First-principles data

Crystal & System & Functional & Remark & Result \\
\hline
gas-phase dissociation YMe2(OH)⁻ → YMe2⁻ + OH & - & ωB97M-V//ωB97X-D3(BJ) & not checked against measurements & D(0 K) 5.12 eV \\
low-density amorphous InGaZnO$_4$ (5.53 g/cm³) & In atom (bonded to 5 O; to 6 O without the defect; 2.64 Å from the defect) at an O vacancy (charge +2; the missing O was bonded to 3 In and 1 Ga; nearest metals Ga at 2.1 Å, In at 2.3 Å, In at 2.6 Å, In at 2.6 Å and Ga at 3.3 Å) & r2SCAN & not checked against measurements; a learned potential made the glass; includes a lasting rearrangement of the glass; without the cell's charged background, about 0.2 eV higher per unit of positive charge; with the core hole its sign may differ & initial-state ΔBE(In 1s) vs. the In mean in the defect-free film 0.20 eV; defect-induced initial-state shift in the In 1s binding energy of the same atom 0.30 eV \\
gaseous Ga(NEtMe)2⁺ & singlet, cation of: bis(ethylmethylamido)gallium & ωB97X-D3(BJ) & - & net atomic charge of gallium in the Hirshfeld scheme 0.70 e; Hirshfeld charge on each ethylmethylamido ligand 0.15 e \\
the reaction O2* → 2 O* on Si-terminated MnP-type RhSi(011) (axes b < a < c) & - & rev-vdW-DF2 & it probably has a faster way to split & oxygen–oxygen distance in the transition structure (bond being broken) 1.63 Å; imaginary frequency of the transition state (magnitude, rigid slab) 332 1/cm; net Bader charge of the adsorbate at the transition state -1.69 e; ZPE correction to E$_a$,fwd -0.02 eV \\
a-InGaO (In:Ga = 3:1) & H atom (neighbours In at 1.82 Å (which has 5 O), In at 1.86 Å (4 O); nearest O at 2.49 and 2.58 Å) at interstitial H (charge -1; as H on metal; nearest metals In at 1.8 Å, In at 1.9 Å, Ga at 3.1 Å, In at 3.2 Å and In at 3.4 Å) & LAK on r²SCAN geometries & such values missed their lab check, which had only other elements; a learned potential made the glass; usually not the lowest form at this charge; includes a lasting rearrangement of the glass & ²H QCC (C_Q) 0.083 MHz; electric field gradient asymmetry parameter 0.12 \\
hafnon (hafnium(IV) silicate) & aluminum on the silicon site (Al$_{Si}$), spin-polarized, total moment 1 μB at charge state 0 and 0 μB at charge state -1 & DD-r²SCAN & the same atoms are lower as another defect; the carrier changes its orbital on the way; from an extrapolated curve; such barriers missed their lab check, and real ones can be far lower & classical h⁺ capture barrier (CCD curve crossing, q$_{initial}$ = -1) 0.00 eV \\
organosilicate glass (SiCOH) with 25% of its bridges as Si-CH$_2$-Si (Si$_{32}$C$_{16}$O$_{48}$H$_{32}$ model) & one He atom, at the bottleneck of one simulation cell, in a ring of 8 Si, 2 C and 6 O atoms, centered 1.22 Å from the nearest atom of the unperturbed glass, shortest contact He–H 2.13 Å & r²SCAN on r²SCAN+rVV10 geometries & not checked against measurements; the glass is a bond-switching model & E$_{TS}$ − E$_{gas}$ for permeation (TS: highest point of the easiest path through the glass, gas: free-gas reference state) 0.24 eV; diffusion barrier (highest point on the lowest-barrier path through the glass, relative to the lowest-energy site) 0.24 eV \\
gas-phase dissociative electron attachment e⁻ + AlMe2(dmae) → AlMe(dmae)⁻ + CH3 & dmae: 2-dimethylaminoethoxo & PBE0-D3(BJ)//ωB97X-D3(BJ) & not checked against measurements & thermodynamic threshold energy at 0 K 3.29 eV \\
sp²-hybridized amorphous BN & reaction B-N + NH3 → B-NH2 + H-N of one molecule with one B-N bond, bond selected as typical, B–N distance 1.47 Å, first shell of 3 N for the attacked B and 3 B for the leaving N, B–N–B angles involving the bond 110°, 122° & transition-state theory on r²SCAN+rVV10 & not checked against measurements; the glass is a bond-switching model; other bonds change too; the attacked bond doesn't fully break; no tunnelling or back reaction & common logarithm of the rate per bond in s⁻¹ at sorption equilibrium with 1 bar of gas at 400 °C -5.4; common logarithm of the rate per bond in s⁻¹ at sorption equilibrium with 1 bar of gas at 900 °C -0.9 \\
bare RuAl(110) & surface Ru atom (bonded to H, 6 Al and 4 Ru; 0.1 Å above the adsorbate-free surface's top heavy atom) beside reacted SiH2(NMe2)2 (split into C4H12N2Si (on Al and Ru) and 2 × H (on Ru)), coverage 1.00 per nm² & r²SCAN+rVV10 & other products may be lower & Ru–H bond length 1.85 Å; smallest bonded Ru–Al distance 2.57 Å; longest Ru-Al bond distance 2.63 Å; min. Ru-Ru bond distance 2.89 Å; max. Ru-Ru bond distance 3.03 Å \\
Si (001) (2×1 phase, H-capped elsewhere) & band of the rock of CH3 bonded to Si (mixed with the wag of SiH2 bonded to C and Ge; Si-C stretch of CH3 bonded to Si; the lower in wavenumber of 2 such; one mode per cell) at the reacting site after the step SiH3CH3(g) → SiH2CH3* + H* (at the two atoms of one dimer (bare Ge and bare Ge)), 2.4 nm² surface cell & PBEsol & not checked against measurements; the product may have lower forms & IR intensity per cell with the field normal to the surface 8.9 km/mol \\
isolated neutral Pd–Ba atom pair & lowest electronic state found, head-on collision, vs. center-of-mass energy & scalar-relativistic Hartree-Fock & not checked against measurements & classical turning point at 1 eV 2.075 Å; classical turning point at 3 eV 1.936 Å; classical turning point at 10 eV 1.716 Å; classical turning point at 30 eV 1.487 Å; classical turning point at 100 eV 1.221 Å; classical turning point at 300 eV 0.987 Å \\